H interstitial in an amorphous In-Si mixed oxide (In:Si = 5:1 by moles of metal), 155-atom sample no. 4; r2SCAN meta-GGA (remark: a learned potential made the glass; not checked against measurements; the RPA puts such levels lower in energy); position of the (+1/-1) defect level below the bottom of the conduction band (energetically most favourable site for each charge, hydride centres only at -1): -1.21 eV
cubic OsAl (Pm-3m), W on the Al site (WAl), rich limits set by the pure elements or spontaneous vacancies, ignoring other compounds; PBEsol on r²SCAN geometries (remark: not checked against measurements); defect formation energy of dissolved W, Os-rich chemical potentials, bulk W reference: -0.54 eV; defect formation energy of dissolved W, Al-rich chemical potentials, bulk W reference: 0.17 eV
gas-phase ligand exchange Pt(CH3)3Cp + GeH4 → PtH(CH3)2Cp + GeH3CH3; PBE0-D3(BJ)//ωB97X-D3(BJ) (remark: not checked against measurements); enthalpy of reaction at 298 K: -42.7 kJ mol⁻¹
bixbyite yttrium sesquioxide, F–F defect pair (FO–FO), charge +1, spin 1/2, about C1 symmetry, nucleus: Y with 6 O at 2.28 to 2.33 Å, 3.89 Å from the atom with the most spin; HSE06 hybrid DFT (remark: hardly checked against measurements for such a metal; this charge is never the stable one; the orbital term is left out, and may be large; the isotropic part lacks core polarization); A_iso(⁸⁹Y): -19.0 MHz; axial component b of the ⁸⁹Y hyperfine tensor (where A∥ = a + 2b): -1.11 MHz
non-crystalline Ga-Zn oxide of metal composition Ga:Zn = 1:5, O atom (bonded to 5 Zn; 3.15 Å from the defect) at an O vacancy with one H 2.1 Å away (charge -1; as H on metal; the missing O was bonded to 1 Ga and 2 Zn; the metals nearest to the vacant site are Ga at 1.4 Å, Zn at 1.7 Å, Zn at 1.7 Å, Zn at 2.9 Å and Ga at 3.2 Å); r2SCAN meta-GGA (remark: such values missed their lab check; a learned potential made the glass; metals trap two of the electrons, and in HSE06 such forms are almost never as stable as charge +1); ¹⁷O quadrupole coupling constant (C_Q): -1.11 MHz; electric field gradient asymmetry parameter: 0.69
gas-phase reaction Ti(OH)2F2 + H2O → Ti(OH)3F + HF; ωB97M-V//ωB97X-D3(BJ) (remark: this method missed its lab check on activation energies; the saddle lies below the separated products); activation enthalpy at 298 K relative to the separated reactants on the singlet surface: 29.1 kJ mol⁻¹
cubic potassium metatantalate (Pm-3m), cubic perovskite structure, in tension along [111], other stresses relaxed; r2SCAN meta-GGA (remark: run without spin, though a magnetic state lies lower at the highest stress; past the first instability in r2SCAN); lateral strain ε_lat parallel to [1-10] at 45% axial extension: -6.4 %; lateral strain ε_lat parallel to [1-10] at 47.5% axial extension: -6.5 %; lateral strain ε_lat parallel to [1-10] at 50% axial extension: -6.7 %; lateral strain ε_lat parallel to [1-10] at 52.5% axial extension: -6.8 %; lateral strain ε_lat parallel to [1-10] at 55% axial extension: -6.9 %; lateral strain ε_lat parallel to [1-10] at 57.5% axial extension: -7.2 %
non-crystalline In-Zn oxide of metal composition In:Zn = 5:1, O atom (bonded to 4 In; 2.78 Å from the defect) at an O vacancy holding one H (charge +1; as H on metal; the missing O was bonded to 4 In; nearest metals In at 2.0 Å, In at 2.4 Å, In at 2.5 Å, In at 2.7 Å and Zn at 3.1 Å); r2SCAN meta-GGA (remark: such values missed their lab check; a learned potential made the glass); ¹⁷O quadrupole coupling constant (C_Q): 2.51 MHz; electric field gradient asymmetry parameter: 0.05
hexagonal osmium (P63/mmc), vacancy-mediated migration of La, on Os's site, paired with a vacancy of Os; RPBE on r²SCAN geometries (remark: the same calculation in r2SCAN missed its lab check on differences between solutes; may not be converged with the cell's size); activation energy of diffusion with equilibrium vacancies: 4.37 eV; extrinsic diffusion activation energy (fixed vacancy concentration): 1.29 eV
dicobalt hexacarbonyl tert-butylacetylene adsorbed on GaN(0001), with NH2 on three in four of the top Ga atoms and NH3 on the rest, coverage 0.95 per nm², intact; ωB97M-V//r²SCAN+rVV10 (remark: not checked against measurements; the slab has an unscreened polarization field); adsorption energy, negative when adsorption is favourable: -0.94 eV
adsorbate-free β-Ga2O3(010), surface O atom (bonded to Ga, and to C of the adsorbate; 0.1 Å below the adsorbate-free surface's top heavy atom) beside reacted hexafluorobutadiene (split into F (on Ga) and C4F5 (on Ga and O)), coverage 0.73 per nm²; HSE06 ΔSCF on r²SCAN+rVV10 geometries (remark: its lab check passed, but had no case like this; the surface is metastable, as it has a lower form; other products may be lower); EB(O 1s) (adsorbate-free surface E_vac = 0, calibrated to one experimental line): 538.66 eV; O 1s CLS relative to the substrate component: 2.37 eV
ferroelectric orthorhombic hafnium(IV) oxide, Sc–F defect pair (ScHf–FO), charge +1, spin 1/2, on the O site with 3 Hf at a mean 2.10 Å, about C1 symmetry, nucleus: O with 3 Hf at 2.06 to 2.14 Å, 2.67 Å from the atom with the most spin; r²SCAN on HSE06 geometries (remark: a lower, rearranged state exists; the electron may be partly the host's own); CQ(¹⁷O): 0.87 MHz; ∫(ρ↑ − ρ↓) dV over the atom's Voronoi cell: 0.058 electrons
O-deficient site (V_O) with added S close to the a-HfO2/a-SiO2 interface, 0.3 Å into the amorphous HfO2 from interface 1; r2SCAN meta-GGA (remark: one site in one model; a lower structure may be missing; not checked against measurements); defect passivation reaction energy, orthorhombic S8 chemical-potential reference, exothermic negative, EF at midgap of amorphous HfO2: -1.78 eV; ΔE for passivation by H2S with H2 released, negative if exothermic, EF at mid-gap of a-HfO2: -1.50 eV
non-crystalline In-Ga oxide of metal composition In:Ga = 3:1, In atom (bonded to 6 O; 3.96 Å from the defect) at interstitial H (charge +1; as a hydroxyl; nearest metals In at 2.5 Å, In at 2.7 Å, In at 2.9 Å, In at 3.0 Å and In at 3.1 Å); r2SCAN meta-GGA (remark: such values missed their lab check, which had only other elements; a learned potential made the glass); C_Q(¹¹⁵In): -143 MHz; electric field gradient asymmetry parameter: 0.86
Si(111):CH3 (1 ML, atop every top Si), one impact of a neutral 25 eV Ar atom, incident along the normal, aimed at a point 0.1 Å from the highest Si atom, on a line that passes 0.96 Å from H 2.3 Å above the top and 0.99 Å from H 2.3 Å above the top, slab at 0 K; r²SCAN+rVV10 on r²SCAN geometries (remark: not checked against measurements; a longer run might end differently; one trajectory, not a mean); net energy change of the relaxed slab plus any departed species at rest, relative to the pristine slab and the free projectile: 6.14 eV
aqueous H2O2/HCl oxidation of the Si-H bond, with Si(SiH3)2F-H as a cluster model of silicon, 3 further explicit waters, etchant at 1 mol/L, its parts already together, multistep oxidation; ωB97M-V/SMD//B3LYP-D4 (remark: this method missed its lab check; in ωB97M-V/SMD it lies below a neighboring minimum, so is no barrier from that side); activation free energy ΔG‡ from the isolated reactants to TS1 at 25 °C (H transfer with formation of the Si-O bond): 60.2 kJ mol⁻¹
aluminium antimonide, Mo on the Al site (MoAl), charge +1, 2 unpaired electrons, no free-carrier scattering, 1e20 defects/cm³; PBEsol (partly with r²SCAN force constants) + T-matrix and Boltzmann transport (remark: the same calculation in r2SCAN missed its lab check on dopants that give free carriers; leaves out scattering by the defect's spin or reorientation); κ_lat at 300 K with the defects modeled as pure mass disorder: 29.7 W/(m K)
pristine α-Al2O3(1-102), ordered monolayer of the phosphonic acid C12H27O3P (R-PO(OH)2 → RPO3H* + H*, R = dodecyl, H* on a surface anion), 2.74 molecules per nm², 2 per cell; rev-vdW-DF2 (remark: not checked against measurements; protons moved, so the layer isn't quite the equation's product); per-molecule reaction energy ΔEr (from the uncoated surface and gaseous reactant, ΔEr < 0 favorable): -4.86 eV; reaction energy per unit area relative to the uncoated surface and gas-phase molecules (negative = favorable): -13.3 eV/nm²
IrO2 (P42/mnm), interstitial Cl, most stable site, Cl taken from HCl with release of H2; r²SCAN+rVV10 on rescaled r²SCAN geometries (remark: not checked against measurements); E_sol (no ZPE): 6.96 eV; impurity solution energy after r2SCAN zero-point correction: 6.97 eV
hexagonal aluminium nitride (P63mc), C_i at the mixed-type threading dislocation (b = a+c), Burgers vector 1/3⟨11-23⟩, line along [0001], glide plane (1-100), lowest core structure found, one defect per 10.0 Å of line; HSE06 on r²SCAN geometries (remark: not checked against measurements); thermodynamically stable defect charge state at the core, midgap Fermi level: 0.00 e; ground-state charge of the defect in bulk material away from the dislocation, EF at the middle of the band gap: 0.00 e; charge transition level ε(+2/0) at the dislocation core, relative to the bulk VBM: 2.79 eV; charge transition level ε(0/-1) at the dislocation core, relative to the bulk VBM: 3.10 eV; charge transition level ε(-1/-2) at the dislocation core, relative to the bulk VBM: 3.53 eV; charge transition level ε(+2/+1) in the bulk, relative to the VBM: 2.06 eV
gas-phase ion-pair formation e⁻ + BCl2(OPh) → BCl2⁺ + OPh⁻ + e⁻; CCSD(T)//ωB97X-D3(BJ) (remark: not checked against measurements); thermochemical threshold at 0 K: 10.07 eV
Rh(acac)3* → Rh(acac)2* + acac* on Rh(100), acac: acetylacetonate; optB88-vdW//rev-vdW-DF2 (remark: this method puts whole depositions too far uphill); reaction energy relative to isolated adsorbed species, without coadsorbate interactions: -1.60 eV
an extra In atom in amorphous Ta3N5, mean over cells' lowest sites; PBEsol on r²SCAN geometries (remark: not checked against measurements; a learned potential made the glass; charge or spin leaves the guest in some cells; a charge between them is left out, as it didn't stay on the guest); E(3+/+) - E_VBM: 1.05 eV
abstraction reaction MoF5 + SiCl3 → MoF4 + SiCl3F in the gas phase; ωB97M-V//ωB97X-D3(BJ) (remark: this method missed its lab check on transition metals' reaction enthalpies); enthalpy of reaction at 298 K: -267.6 kJ mol⁻¹; ΔG_rxn (100 °C, 1 bar): -264.6 kJ mol⁻¹; ΔG_rxn (200 °C, 1 bar): -263.6 kJ mol⁻¹; ΔG_rxn (300 °C, 1 bar): -262.6 kJ mol⁻¹; ΔG_rxn (400 °C, 1 bar): -261.5 kJ mol⁻¹